Calculated properties

r²SCAN+rVV10 with HSE06 band edges predicts that hexagonal BN (0001) on an orthorhombic Pb3O4 (110) substrate has a valence offset (film less substrate) of -1.83 eV and a conduction offset (film less substrate) of 1.95 eV.
r²SCAN+rVV10 gives P21/m Ta2Se3(10-1) on R3m InSe(0001) (remark: this method failed a lab check: work of separation) a work of separation of 0.29 J/m².
r²SCAN gives In in place of Si at the interface of ScSi(010) on Si(001) (0.42×10¹⁴ per cm²) (remark: a nearly equal site gives another shift; the Fermi level reaches a band edge; an idealized interface; this method failed its lab check) a shift of the electron barrier (doped less clean) of 0.00 eV.
r²SCAN+rVV10 gives Ti(0001) on ReB2(10−10) (rhenium diboride structure) a spacing of 1.68 Å.
r²SCAN+rVV10 predicts that orthorhombic BiVO4 (001)/tetragonal PtS (110) has a work of separation of 0.67 J/m², a shortest distance across of 2.08 Å and an interface dipole of 0.03 eV.
r²SCAN with HSE06 band edges predicts that a NiSi/Si (110) Schottky junction, with H segregation (remark: this method failed its lab check) has an electron barrier of 0.53 eV and a hole barrier of 0.59 eV.
HSE predicts that Ga_Ge or Ga_Si at the SiO2/Si0.75Ge0.25(001) interface (1.66×10¹⁴/cm²) (remark: a nearly equal site gives another shift; includes band bending; an idealized interface; this method failed its lab check) has a potential step from the dopant (rise of SiO2's bands against Si0.75Ge0.25's) of 0.28 eV.
HSE06 with r²SCAN's spin-orbit shift predicts that Sb2Te3 on InSe has a calculated lower sheet's gap of 2.388 eV and a calculated upper sheet's gap of 0.718 eV.
r²SCAN+rVV10 gives the PbF2 (110) (fluorite type)/Os (0001) interface a spacing of 2.14 Å.
r²SCAN+rVV10 predicts that the Ta-terminated TaB2 (0001) (aluminium diboride type)/Ir (111) interface has a spacing of 2.24 Å.
r²SCAN+rVV10 with HSE06 band edges gives I-42d ZnGeAs2(101) on I-42d ZnGeP2(101), fit 2 (remark: not checked against measurements) a valence offset (film less substrate) of 0.53 eV and a conduction offset (film less substrate) of -0.32 eV.
r²SCAN with hybrid band edges predicts that the a-Sc0.6Si0.4O1.7/GaN insulator-semiconductor interface (remark: a learned potential made the glass) has a hole barrier of 1.049 eV.
r²SCAN predicts that crystalline NbPd/a-ZrO2 (remark: a learned potential made the glass; this method failed its lab check) has an effective work function of 3.966 eV.
r²SCAN+rVV10 with HSE06 band edges predicts that cubic InP (110) on a tetragonal AlInAs2 (100) [zincblende (110)] substrate has a valence offset (film less substrate) of -0.26 eV and a conduction offset (film less substrate) of -0.28 eV.
HSE06+SOC gives the MgSe/In0.4375Al0.0625Ga0.5As heterojunction, pseudomorphic on GaAs0.4375Sb0.5625(110) a hole barrier from the first layer into the second of -1.896 eV, a calculated first layer's gap of 3.538 eV and a calculated second layer's gap of 0.662 eV.
r²SCAN with HSE06 band edges predicts that a FeAs/ZnO (10-10) Schottky junction (remark: this method failed its lab check) has an electron barrier of -0.06 eV and a hole barrier of 2.56 eV.